According to r2SCAN meta-GGA, RhPtB2 in F222, #22 has an atomic volume of 13.4 Å^3/atom.

At the HSE06+D3(BJ) level, AsPTe3 in Cm, #8 shows a mixing energy relative to As2Te3 and P2Te3 in the C2/m structure of 6.642 meV/atom.